Simulation summary

crystal; space group; system; theory; remark; surface formation energy [J m⁻²]
(010)-oriented AlSr2GeAs surface; #11; film thickness 12.8 Å; PET-OMat-S (machine-learned potential); -; 0.7
(110)-oriented NiFr2Cl6 surface; #225; film thickness 7.3 Å; r²SCAN; -; 0.1
(100)-oriented SnInMg2Sr surface; #107; film thickness 4.7 Å; HISS; doubtful: it includes the strain energy of another functional's geometry; 0.8
(010)-oriented TiInAgS3 surface; #63; film thickness 7.6 Å; mBEEF; doubtful: it includes the strain energy of another functional's geometry; 0.4